compound & case & theory & remark & result \\
\hline
amorphous InGaZnO$_4$ with a surface OH density of 6.9 nm⁻² & band of the O-H stretch of OH bonded to Ga and In (2 modes per cell) at the reacting site before the step O-H* + AlMe3 → O-AlMe2* + CH4, slab model with a cell area of 1.2 nm² & r2SCAN+rVV10 & one small patch, and a learned potential made the glass & mean length of the bonds involved in the stretch 0.963 Å; axial component of the bond's Cartesian interatomic force constant 49.3 eV/Å² \\
hydroxylated (0001) surface of α-Al$_2$O$_3$ at a bridging OH coverage of 15.3 nm⁻² & band of the O-H stretch of weakly hydrogen-bonded OH bonded to two Al (one mode per cell) at the reacting site after the step O-H* + MoOCl4 → O-MoOCl3* + HCl, slab model with a cell area of 1.4 nm² & r2SCAN+rVV10 & the product may have lower forms & mean length of the bonds involved in the stretch 0.966 Å; axial component of the bond's Cartesian interatomic force constant 46.9 eV/Å²; d$_{HB}$(H···Cl) 2.36 Å \\
Q³ α-cristobalite SiO$_2$(101) surface (4.9 SiOH nm⁻²) & band of the C-C stretch of CH bonded to two C and Hf (the higher in wavenumber of 2 such; 2 modes per cell) at the reacting site before the step O-Hf(C5H5)(OH)2* + H2O → O-Hf(OH)3* + CpH (earlier: HfCp(NMe2)3 binds at O-H and loses NMe2 as HNMe2, then H2O replaces the grafted group's NMe2 with OH, releasing HNMe2 (twice)), slab model with a cell area of 1.6 nm² & rev-vdW-DF2 & - & mean length of the bonds involved in the stretch 1.422 Å \\
clean Mo(110) surface & band of the C-H stretch of CH2 bonded to two Mo and N (the lower in wavenumber of 2 such; one mode per cell) at the reacting site after the step NMe2* → MeN=CH2* + H* (earlier: NMe2 is adsorbed alone), slab model with a cell area of 1.1 nm² & PBEsol & the product may have lower forms & mean length of the bonds involved in the stretch 1.176 Å \\
clean Ru(0001) surface & band of the C-C stretch of CH bonded to two C and Co (mixed with the bend of CH bonded to two C and Co; the higher in wavenumber of 2 such; 2 modes per cell) at the reacting site after the step CoCp(CO)2 → Co(C5H5)(CO)* + CO*, slab model with a cell area of 1.0 nm² & PBEsol & the product may have lower forms & mean length of the bonds involved in the stretch 1.430 Å \\
silicon (001) (clean, 2x1 reconstruction) & band of the Si-N stretch of NH2 bonded to Si (one mode per cell) at the reacting site after the step NH3(g) → NH2* + H* (at the two atoms of one dimer (bare Si and bare Si)), slab model with a cell area of 2.4 nm² & PBEsol & the product may have lower forms & mean length of the bonds involved in the stretch 1.728 Å \\
germanium (001) (clean, 2x1 reconstruction) & band of the antisymmetric C-H stretch of CH3 bonded to Si (2 modes per cell) at the reacting site after the step SiH3CH3(g) → SiH2CH3* + H* (at the two atoms of one dimer (bare Ge and bare Ge)), slab model with a cell area of 2.6 nm² & rev-vdW-DF2 & the product may have lower forms & mean length of the bonds involved in the stretch 1.102 Å \\
hydroxylated wurtzite ZnO(0001), with 5.6 bridging OH per nm² & band of the symmetric Mo-O stretch of O bonded to Mo and Zn (one mode per cell) at the reacting site after the step O-H* + MoO2Cl2 → O-MoO2Cl* + HCl, 1.1 nm² cell & PBEsol & the slab has an unscreened polarization field; the product may have lower forms & mean length of the bonds involved in the stretch 1.787 Å \\
AlN(10-10), with one OH on each top Al and one H on each top N & band of the O-H stretch of weakly hydrogen-bonded OH bonded to Al (one mode per cell) at the reacting site after the step O-H* + HfCl4 → O-HfCl3* + HCl, 0.9 nm² cell & rev-vdW-DF2 & the product may have lower forms & mean length of the bonds involved in the stretch 0.972 Å \\
clean Co(0001) surface & band of the symmetric Co-Mo stretch of Mo bonded to three Cl, five Co and O (mixed with the motion of the slab's own bonds; one mode per cell) at the reacting site after the step MoOCl4 → MoOCl3* + Cl*, slab model with a cell area of 0.8 nm² & rev-vdW-DF2 & the product may have lower forms & mean length of the bonds involved in the stretch 2.214 Å \\
(0001)-oriented β-Si$_3$N$_4$ with 6.0 NH$_2$ and 6.0 NH surface species per nm² & band of the C-H stretch of CH bonded to two C and Ru (4 modes per cell) at the reacting site after the step N-H* + Ru(EtCp)(dmpd) → N-Ru(EtCp)* + Hdmpd (dmpd = 2,4-dimethylpentadienyl), slab model with a cell area of 1.5 nm² & r2SCAN+rVV10 & the product may have lower forms & mean length of the bonds involved in the stretch 1.082 Å; axial component of the bond's Cartesian interatomic force constant 33.3 eV/Å² \\
clean Si0.5Ge0.5(001)-2×1 & band of the Si-Si stretch of SiH3 bonded to Si (mixed with the motion of the slab's own bonds; one mode per cell) at the reacting site after the step Si2H6(g) → Si2H5* + H* (at the two atoms of one dimer (bare Si and bare Si)), 2.5 nm² cell & PBEsol & the product may have lower forms & mean length of the bonds involved in the stretch 2.342 Å \\